| Crystal | Case | Method | Remark | Absolute energy difference between the two domains [eV] |
|---|---|---|---|---|
| Mg in place of Al at the 180° domain wall on (21-30) in wurtzite AlN | an IDB* with a kink every 2½ cells, whose step moves those kinks, at -2% biaxial strain across the polar axis, charge -1, one defect per 81 Å² of wall | PBEsol on r2SCAN+rVV10 geometries | not checked against measurements; uncorrected for its images' field, which can attract the wall | 0.000 |